Simulation summary

Q: What does PBEsol give for the (11-20) 180° domain wall in wurtzite CuBr (armchair inversion domain boundary) (remark: not checked against measurements; the functionals may have ended in unlike forms of the wall)?
A: The wall energy is 9 mJ/m².

Q: What does r2SCAN on r2SCAN+rVV10 geometries give for the 180° domain wall on (010) in polar orthorhombic (Pca21) Hf0.944Y0.028Nb0.028O2 (with the tetragonal pattern kept and the polar layers in register, one random arrangement of 216 sites) (remark: not checked against measurements)?
A: The wall energy is 413 mJ/m².